{"compound": "gas-phase reaction Zn(C2H5)(dmap) → ZnH(C2H5) + CH3N(CH3)CH2C(CH3)O", "system": "dmap: 1-dimethylamino-2-propoxide", "method": "transition-state theory on r2SCAN-D4//PBE0-D3(BJ) with Lindemann falloff", "remark": "the same calculation in ωB97M-V missed its lab check on main-group rates; the saddle lies below the separated products", "log10 of the rate constant in s⁻¹ (300 °C, in 100 Pa of N2)": 1.3}
{"compound": "B out-diffusion at the Al-terminated θ-CuAl₂(001) surface", "system": "1.4 B atoms/nm², from the lowest-energy site at a depth of 2.15–4.3 Å to the lowest-energy site within 2.15 Å below the surface", "method": "RPBE + harmonic transition-state theory on rescaled rev-vdW-DF2 geometries and vibrations", "remark": "not checked against measurements", "log10 of the rate constant in s⁻¹ (200 °C)": 7.1, "log10 of the rate constant in s⁻¹ (300 °C)": 8.1, "log10 of the rate constant in s⁻¹ (400 °C)": 8.9}
{"compound": "porous organosilicate glass (SiCOH) with two methyl groups to three Si (modelled as Si27C18O45H54)", "system": "reaction Si-O + HF → Si-F + H-O of one molecule with one Si-O bond, at one 1.64 Å bond picked for a low transition state, with the attacked Si bonded to 3 O and 1 C, and the leaving O to 2 Si at an angle of 128° to the bond", "method": "transition-state theory on r2SCAN+rVV10", "remark": "not checked against measurements; the glass is a bond-switching model; may be several orders of magnitude too high; no tunnelling or back reaction", "log10 of the rate constant in s⁻¹ (once the molecule is beside the bond, 25 °C)": -3.7, "log10 of the rate per bond in s⁻¹ (in equilibrium with the gas at 1 bar, 25 °C)": -5.0}
{"compound": "gas-phase reaction CF2CCHC(CF2)OH → CF2CCCCF2 + H2O", "method": "transition-state theory on r2SCAN-D4//PBE0-D3(BJ) with Lindemann falloff", "remark": "the same calculation in ωB97M-V missed its lab check on main-group rates", "log10 of the rate constant in s⁻¹ (300 °C, in 100 Pa of N2)": -16.1}
{"compound": "inward diffusion of H at the Co/Si-terminated CoSi(100) surface", "system": "1.3 H atoms/nm², from its most stable site on the surface to that up to 2.15 Å deep, no tunneling", "method": "rev-vdW-DF2 + harmonic transition-state theory", "remark": "not checked against measurements", "log10 of the rate constant in s⁻¹ (200 °C)": 2.2, "log10 of the rate constant in s⁻¹ (300 °C)": 4.1, "log10 of the rate constant in s⁻¹ (400 °C)": 5.4}
{"compound": "outward migration of atomic nitrogen at the silicon-terminated (111) surface of NiSi₂", "system": "2.0 N atoms/nm², from the lowest-energy site at a depth of 2.58–5.16 Å to the lowest-energy site within 2.58 Å below the surface", "method": "BEEF-vdW + harmonic transition-state theory on rescaled rev-vdW-DF2 geometries and vibrations", "remark": "not checked against measurements; a whole plane shifted sideways, so it may depend on the slab's size; a lower minimum on the inner side makes the barrier from there higher", "log10 of the rate constant in s⁻¹ (200 °C)": 8.7, "log10 of the rate constant in s⁻¹ (300 °C)": 9.4, "log10 of the rate constant in s⁻¹ (400 °C)": 10.0}
{"compound": "gas-phase reaction SiCl(CH3)3 → Si(CH2)(CH3)2 + HCl", "method": "transition-state theory on CCSD(T)//PBE0-D3(BJ) with Lindemann falloff", "remark": "the same calculation in ωB97M-V missed its lab check on main-group rates; the saddle lies below the separated products", "log10 of the rate constant in s⁻¹ (300 °C, in 100 Pa of N2)": -14.8}
{"compound": "amorphous SiBCN with 8 at.% H (Si₂₈B₂₄N₅₄C₈H₁₀ model)", "system": "reaction B-C + H2O → B-OH + H-C of one molecule with one B-C bond, single typical site, bond length 1.6 Å, target B coordination: 2 N and 1 C, leaving C coordination: 4 B, angles to the bond at C: 108°, 118°, 119°", "method": "transition-state theory on r2SCAN+rVV10", "remark": "not checked against measurements; the glass is a bond-switching model; this glass's gap and easiest reactions may be those of defects; may be several orders of magnitude too high; no tunnelling or back reaction", "log10 of the rate constant in s⁻¹ (once the molecule is beside the bond, 25 °C)": -13.8, "log10 of the rate per bond in s⁻¹ (in equilibrium with the gas at 1 bar, 25 °C)": -13.9}
{"compound": "gas-phase reaction Al(N(CH3)2)2Cp → Al(CH3NCH2)Cp + HN(CH3)2", "method": "transition-state theory on ωB97M(2)//PBE0-D3(BJ) with Lindemann falloff", "remark": "the same calculation in ωB97M-V missed its lab check on main-group rates; the saddle lies below the separated products", "log10 of the rate constant in s⁻¹ (300 °C, in 100 Pa of N2)": -7.0}
{"compound": "gas-phase reaction CH3CH2I → C2H4 + HI", "method": "transition-state theory on CCSD(T)//PBE0-D3(BJ) with Lindemann falloff", "remark": "the same calculation in ωB97M-V missed its lab check on main-group rates", "log10 of the rate constant in s⁻¹ (300 °C, in 100 Pa of N2)": -7.3}
{"compound": "gas-phase reaction SiH3N(C(CH3)(NCH3))(CH3) → SiHN(C(CH3)(NCH3))(CH3) + H2", "method": "transition-state theory on ωB97M(2)//PBE0-D3(BJ) with Lindemann falloff", "remark": "the same calculation in ωB97M-V missed its lab check on main-group rates", "log10 of the rate constant in s⁻¹ (300 °C, in 100 Pa of N2)": -9.1}
{"compound": "the gas-phase reaction cyclo[C(CH3)(SiH3)CHCHCHCH] → cyclo[C(CH2)CHCHCHCH] + SiH4", "method": "transition-state theory on CCSD(T)//PBE0-D3(BJ) with Lindemann falloff", "remark": "the same calculation in ωB97M-V missed its lab check on main-group rates", "log10 of the rate constant in s⁻¹ (300 °C, in 100 Pa of N2)": -14.6}